formula & symmetry & functional & result \\
\hline
GaAgV$_4$C$_2$ & P$\bar{6}$m2 & r²SCAN & interband imaginary permittivity ε″ at 3 eV 15; interband imaginary permittivity ε″ at 5 eV 11 \\
CuPS & Pnma & r²SCAN & interband imaginary permittivity ε″ at 3 eV 12; interband imaginary permittivity ε″ at 5 eV 6.4 \\
Zn$_3$Rh$_4$Zr & R$\bar{3}$m & r²SCAN & interband imaginary permittivity ε″ at 0.5 eV 59; interband imaginary permittivity ε″ at 0.75 eV 30; interband imaginary permittivity ε″ at 1 eV 24; interband imaginary permittivity ε″ at 1.25 eV 23; interband imaginary permittivity ε″ at 1.5 eV 21; interband imaginary permittivity ε″ at 2 eV 21 \\
Ti4Ru3Al & Pmmm & r²SCAN & interband imaginary permittivity ε″ at 0.5 eV 27; interband imaginary permittivity ε″ at 0.75 eV 31; interband imaginary permittivity ε″ at 1 eV 31; interband imaginary permittivity ε″ at 1.25 eV 33; interband imaginary permittivity ε″ at 1.5 eV 37; interband imaginary permittivity ε″ at 2 eV 31 \\
Al$_2$Au$_8$Y & C2/m & r²SCAN & interband imaginary permittivity ε″ at 3 eV 9.7; interband imaginary permittivity ε″ at 5 eV 5.7 \\
Ag$_3$CaSr & Cmcm & r²SCAN & interband imaginary permittivity ε″ at 0.5 eV 49; interband imaginary permittivity ε″ at 0.75 eV 24; interband imaginary permittivity ε″ at 1 eV 22; interband imaginary permittivity ε″ at 1.25 eV 23; interband imaginary permittivity ε″ at 1.5 eV 17; interband imaginary permittivity ε″ at 2 eV 9.6 \\
Pt$_2$MgAcLi & I$\bar{4}$m2 & r²SCAN & interband imaginary permittivity ε″ at 3 eV 11; interband imaginary permittivity ε″ at 5 eV 5.1 \\
Cu$_2$Tl$_2$GeTe$_4$ & Fmm2 & r²SCAN+rVV10 & interband imaginary permittivity ε″ at 0.5 eV 2.4; interband imaginary permittivity ε″ at 0.75 eV 5.9; interband imaginary permittivity ε″ at 1 eV 8.5; interband imaginary permittivity ε″ at 1.25 eV 12; interband imaginary permittivity ε″ at 1.5 eV 12; interband imaginary permittivity ε″ at 2 eV 13 \\
AgRh$_3$Mg$_4$ & R$\bar{3}$m & r²SCAN & interband imaginary permittivity ε″ at 0.5 eV 26; interband imaginary permittivity ε″ at 0.75 eV 24; interband imaginary permittivity ε″ at 1 eV 27; interband imaginary permittivity ε″ at 1.25 eV 28; interband imaginary permittivity ε″ at 1.5 eV 25; interband imaginary permittivity ε″ at 2 eV 16 \\
Ir$_4$ScB & P6/mmm & r²SCAN & interband imaginary permittivity ε″ at 3 eV 20; interband imaginary permittivity ε″ at 5 eV 6.8 \\
GaEu$_3$P$_3$ & Cmce & r²SCAN+rVV10 & interband imaginary permittivity ε″ at 0.5 eV 19; interband imaginary permittivity ε″ at 0.75 eV 13; interband imaginary permittivity ε″ at 1 eV 8.7; interband imaginary permittivity ε″ at 1.25 eV 6.4; interband imaginary permittivity ε″ at 1.5 eV 5.1; interband imaginary permittivity ε″ at 2 eV 5.2 \\
GaRhNiMg & F$\bar{4}$3m & r²SCAN & interband imaginary permittivity ε″ at 0.5 eV 43; interband imaginary permittivity ε″ at 0.75 eV 27; interband imaginary permittivity ε″ at 1 eV 22; interband imaginary permittivity ε″ at 1.25 eV 19; interband imaginary permittivity ε″ at 1.5 eV 17; interband imaginary permittivity ε″ at 2 eV 16 \\
Ni$_2$P & Fm$\bar{3}$m & r²SCAN & interband imaginary permittivity ε″ at 3 eV 9.1; interband imaginary permittivity ε″ at 5 eV 5.6 \\
Hf2GeP & P63/mmc & r²SCAN & interband imaginary permittivity ε″ at 0.5 eV 12; interband imaginary permittivity ε″ at 0.75 eV 13; interband imaginary permittivity ε″ at 1 eV 13; interband imaginary permittivity ε″ at 1.25 eV 16; interband imaginary permittivity ε″ at 1.5 eV 18; interband imaginary permittivity ε″ at 2 eV 21 \\
Pt$_7$Ca$_3$Si$_4$ & C2/m & r²SCAN & interband imaginary permittivity ε″ at 0.5 eV 69; interband imaginary permittivity ε″ at 0.75 eV 40; interband imaginary permittivity ε″ at 1 eV 29; interband imaginary permittivity ε″ at 1.25 eV 27; interband imaginary permittivity ε″ at 1.5 eV 24; interband imaginary permittivity ε″ at 2 eV 16 \\
Ga$_3$InBa$_2$Ge$_4$ & P$\bar{4}$m2 & r²SCAN & interband imaginary permittivity ε″ at 0.5 eV 27; interband imaginary permittivity ε″ at 0.75 eV 27; interband imaginary permittivity ε″ at 1 eV 19; interband imaginary permittivity ε″ at 1.25 eV 15; interband imaginary permittivity ε″ at 1.5 eV 19; interband imaginary permittivity ε″ at 2 eV 22 \\
Sr3Al11 & Immm & r²SCAN & interband imaginary permittivity ε″ at 3 eV 17; interband imaginary permittivity ε″ at 5 eV 3.3 \\
AlNbZrC & P6$_3$mc & r²SCAN & interband imaginary permittivity ε″ at 0.5 eV 18; interband imaginary permittivity ε″ at 0.75 eV 27; interband imaginary permittivity ε″ at 1 eV 31; interband imaginary permittivity ε″ at 1.25 eV 24; interband imaginary permittivity ε″ at 1.5 eV 22; interband imaginary permittivity ε″ at 2 eV 16 \\
W$_2$ScLaC$_3$ & Cm & r²SCAN & interband imaginary permittivity ε″ at 0.5 eV 61; interband imaginary permittivity ε″ at 0.75 eV 42; interband imaginary permittivity ε″ at 1 eV 38; interband imaginary permittivity ε″ at 1.25 eV 30; interband imaginary permittivity ε″ at 1.5 eV 21; interband imaginary permittivity ε″ at 2 eV 13 \\
Ga$_3$Cu$_4$PdSr$_2$ & P$\bar{4}$m2 & r²SCAN & interband imaginary permittivity ε″ at 0.5 eV 92; interband imaginary permittivity ε″ at 0.75 eV 56; interband imaginary permittivity ε″ at 1 eV 31; interband imaginary permittivity ε″ at 1.25 eV 19; interband imaginary permittivity ε″ at 1.5 eV 15; interband imaginary permittivity ε″ at 2 eV 11 \\
CaBe2Ge2-type HoIr2Si2 & - & r²SCAN & interband imaginary permittivity ε″ at 0.5 eV 42; interband imaginary permittivity ε″ at 0.75 eV 32; interband imaginary permittivity ε″ at 1 eV 39; interband imaginary permittivity ε″ at 1.25 eV 28; interband imaginary permittivity ε″ at 1.5 eV 17; interband imaginary permittivity ε″ at 2 eV 16 \\
Nb2Ir9Cu & P4/mmm & r²SCAN & interband imaginary permittivity ε″ at 0.5 eV 101; interband imaginary permittivity ε″ at 0.75 eV 57; interband imaginary permittivity ε″ at 1 eV 47; interband imaginary permittivity ε″ at 1.25 eV 51; interband imaginary permittivity ε″ at 1.5 eV 42; interband imaginary permittivity ε″ at 2 eV 36 \\
NiY$_2$Ge$_4$ & Amm2 & r²SCAN & interband imaginary permittivity ε″ at 0.5 eV 44; interband imaginary permittivity ε″ at 0.75 eV 29; interband imaginary permittivity ε″ at 1 eV 23; interband imaginary permittivity ε″ at 1.25 eV 19; interband imaginary permittivity ε″ at 1.5 eV 19; interband imaginary permittivity ε″ at 2 eV 20 \\
CrRh2Ir & P4/mmm & r²SCAN & interband imaginary permittivity ε″ at 0.5 eV 143; interband imaginary permittivity ε″ at 0.75 eV 104; interband imaginary permittivity ε″ at 1 eV 69; interband imaginary permittivity ε″ at 1.25 eV 50; interband imaginary permittivity ε″ at 1.5 eV 42; interband imaginary permittivity ε″ at 2 eV 30 \\